Calculations on fluorine incorporated in place of oxygen in an amorphous In-Ga-O network (In-to-Ga ratio of 2 to 1) with HSE06 (remark: a learned potential made the glass; not checked against measurements; the sites that gave a value needn't be typical; some of the neutral vacancies are shallow in r2SCAN, and may ionise in a larger cell) yield a standard deviation over sites of the Fermi level, counted upwards from the conduction band minimum, at which the ion takes two electrons and parts into a neutral O vacancy and a distant ion (charge +1) of 0.14 eV.
With HSE06, we obtain for F on O's site next to a vacancy of Zr in ZrSiO4 (I41/amd) (charge 0, spin 1/2, about C1 symmetry, nucleus: O with 1 Si at 1.63 Å and 2 Zr at 2.13 to 2.29 Å, 2.84 Å from the atom with the most spin) (remark: this charge is never the stable one; the sign means little, as η is near 1) a quadrupole coupling eQVzz/h of ¹⁷O of 2.95 MHz and a field-gradient asymmetry η of 0.90.
With r²SCAN+rVV10, we obtain for a single Ti adatom on Cu(110) under 1.5% of biaxial tension (remark: this method missed its lab check on metal adatoms; the adatom is metastable, as it's lower once it enters or rearranges the surface) an adsorption energy from the free atom (negative if bound) of -4.036 eV.
With transition-state theory on r²SCAN+rVV10, we obtain for a single Ta adatom at an A step (with a square microfacet) of Os(0001) (remark: this method missed its lab check on barriers; the prefactor is assumed, and may be tenfold off) a rate per path of descending the step by exchange (25 °C) of 0.0021 s⁻¹, a rate per path of descending the step by exchange (100 °C) of 2.2 s⁻¹, a rate per path of descending the step by exchange (250 °C) of 6100 s⁻¹ and a rate per path of descending the step by exchange (400 °C) of 500000 s⁻¹.
Calculations on a C atom (in C3H7O; bonded to 3 H and C; one of 2 alike) of reacted iPrOH (split into C3H7O (on Ta) and H (on Ta)) on pristine Ta(110) (areal coverage of 0.81 per square nanometer) with RPBE ΔSCF on r²SCAN+rVV10 geometries (remark: not checked against measurements; other products may be lower) yield a core-level C 1s binding-energy shift (relative to C bonded to 3 H and C in gaseous iPrOH, a mean over 2 such atoms, after adding the adsorbate-free surface's work function) of -1.07 eV.
Calculations on the reactant-side complex (gas-phase ligand exchange, TiH<sub>3</sub>Cl + AlH<sub>3</sub> → TiH<sub>4</sub> + AlH<sub>2</sub>Cl) (calculated as a singlet) with PBE0-D3(BJ)//ωB97X-D3(BJ) (remark: not checked against measurements) yield an enthalpy at 298 K relative to the separated reactants of -191.7 kJ/mol.
Calculations on an O atom (bonded to 1 Ga and 3 Zn; 3.04 Å from the defect) at an O vacancy holding one H (charge +1; as H on metal; the missing O was bonded to 1 In, 1 Ga and 2 Zn; nearest metals Zn at 1.9 Å, Zn at 2.0 Å, Ga at 2.4 Å, In at 2.4 Å and Zn at 2.9 Å) in amorphous indium gallium zinc oxide with an atomic ratio of In:Ga:Zn = 1:3:6 with r²SCAN (remark: not checked against measurements; a learned potential made the glass; without the cell's charged background, about 0.2 eV higher per unit of positive charge; with the core hole its sign may differ) yield an initial-state O 1s binding-energy shift (relative to its element's mean in the defect-free film) of -0.15 eV and an initial-state O 1s binding-energy shift (relative to the same atom without the defect) of 0.07 eV.
With r²SCAN, we obtain for a Ga atom (bonded to 4 O; 3.84 Å from the defect) at an O vacancy (charge 0; the missing O was bonded to 1 In and 3 Ga; nearest metals Ga at 1.5 Å, Ga at 2.0 Å, Ga at 2.4 Å, In at 2.5 Å and Ga at 3.2 Å) in amorphous indium gallium zinc oxide with an atomic ratio of In:Ga:Zn = 1:4:1 (remark: such values missed their lab check; a learned potential made the glass) a quadrupole coupling C_Q of ⁷¹Ga of 13.8 MHz and a field-gradient asymmetry η of 0.76.
With HSE06, we obtain for an O vacancy with added N near the interface of amorphous Al2O3 on β-Ga2O3(-201) (0.7 Å into the amorphous Al2O3 from interface 2) (remark: one site in one model; a lower structure may be missing; not checked against measurements) a passivation reaction energy (negative if exothermic) exchanging atoms with N2 molecules (Fermi level at mid-gap of β-Ga2O3) of 3.12 eV and a passivation reaction energy (negative if exothermic) from NH3, releasing 3/2 H2 (Fermi level at mid-gap of β-Ga2O3) of 4.23 eV.
With rev-vdW-DF2, we obtain for Ru(hfac)2(CO)2 adsorbed on Ru(0001) precovered with 5.0 H per nm² (1.59 nm² cell, hfac: hexafluoroacetylacetonate) (remark: this method missed its lab check on clean surfaces; the search may have missed a lower arrangement of the layer) an adsorption energy (negative if bound) of -3.08 eV and a change in adsorption energy from the clean surface (positive if weaker) of 0.26 eV.
With r²SCAN, we obtain for an O atom (bonded to 3 In and 1 Zn; 3.30 Å from the defect) at interstitial H (charge -1; as a hydroxyl; nearest metals Zn at 2.4 Å, In at 2.7 Å, In at 3.1 Å, Ga at 3.1 Å and Ga at 3.2 Å) in amorphous indium gallium zinc oxide with an atomic ratio of In:Ga:Zn = 4:1:1 (remark: such values missed their lab check; a learned potential made the glass; it may ionize in a larger cell; metals trap two of the electrons, and in HSE06 such forms are almost never as stable as charge +1; includes a lasting rearrangement of the glass) a quadrupole coupling C_Q of ¹⁷O of 2.46 MHz and a field-gradient asymmetry η of 0.86.
With RPBE//rev-vdW-DF2, we obtain for the reaction SiH3CH3* → SiH2CH3* + H* on Si-terminated CoSi2(111) precovered with 9.9 Cl per nm² (1.12 nm² cell) (remark: the layer has a lower arrangement that the search missed; the surface itself rearranges; the layer rearranges into a higher form than its reference, and a lower one may exist; may include a further rebuilding of the surface) an energy of the transition state relative to the gas-phase reactant of 3.47 eV.